[r2SCAN+rVV10] monoclinic C₈H₆Br₂O₄ [P2₁/c, no. 14]: elastic constant (C11) = 34.2 GPa, elastic constant (C12) = 8.7 GPa, elastic constant (C13) = 8.7 GPa, elastic constant (C22) = 17.7 GPa, elastic constant (C23) = 14.5 GPa, elastic constant (C33) = 19.5 GPa
[r2SCAN] Ca3La3Pt4 [Amm2]: elastic constant (C11) = 97.9 GPa, elastic constant (C12) = 55.1 GPa, elastic constant (C13) = 53.7 GPa, elastic constant (C22) = 94.1 GPa, elastic constant (C23) = 44.6 GPa, elastic constant (C33) = 88.1 GPa
[r2SCAN+U] orthorhombic BaVOF₄ [Fdd2, no. 43]: elastic constant (C44) = 23.0 GPa, elastic constant (C55) = 21.7 GPa, elastic constant (C66) = 18.8 GPa
[r2SCAN] orthorhombic Ba₂SrO₃ [Fddd, no. 70]: elastic constant (C44) = 38.6 GPa, elastic constant (C55) = 47.1 GPa, elastic constant (C66) = 40.1 GPa
[r2SCAN] orthorhombic EuNi₂Ga₃ [Cmcm, no. 63]: elastic constant (C44) = 66.0 GPa, elastic constant (C55) = 54.0 GPa, elastic constant (C66) = 44.6 GPa
[r2SCAN+rVV10] La3P2S [Immm]: elastic constant (C44) = 33.6 GPa, elastic constant (C55) = 80.5 GPa, elastic constant (C66) = 34.1 GPa
[r2SCAN] triclinic Ti₃NbSb [P1̄, no. 2]: elastic constant (C24) = -4.8 GPa, elastic constant (C25) = 6.8 GPa, elastic constant (C26) = 19.5 GPa, elastic constant (C34) = 4.3 GPa, elastic constant (C35) = -4.3 GPa, elastic constant (C36) = -3.6 GPa
[r2SCAN] TlSe-type KInS₂: elastic constant (C11) = 49.2 GPa, elastic constant (C12) = 11.4 GPa, elastic constant (C13) = 8.9 GPa, elastic constant (C33) = 102 GPa, elastic constant (C44) = 11.7 GPa, elastic constant (C66) = 11.9 GPa
[r2SCAN] Hf3SnO8 [P2]: elastic constant (C46) = -3.8 GPa
[r2SCAN] orthorhombic W₂NiRh [Pmm2, no. 25]: elastic constant (C11) = 541 GPa, elastic constant (C12) = 174 GPa, elastic constant (C13) = 186 GPa, elastic constant (C22) = 550 GPa, elastic constant (C23) = 196 GPa, elastic constant (C33) = 481 GPa
[r2SCAN] rhombohedral Ca₃Lu₄O₉ [R3, no. 146]: elastic constant (C11) = 228 GPa, elastic constant (C12) = 106 GPa, elastic constant (C13) = 66.4 GPa, elastic constant (C33) = 267 GPa, elastic constant (C44) = 35.2 GPa, elastic constant (C14) = 4.3 GPa
[r2SCAN] tetragonal ZrNi₂Ga₅ [I4/mmm, no. 139]: elastic constant (C11) = 224 GPa, elastic constant (C12) = 62.5 GPa, elastic constant (C13) = 87.4 GPa, elastic constant (C33) = 215 GPa, elastic constant (C44) = 78.0 GPa, elastic constant (C66) = 66.7 GPa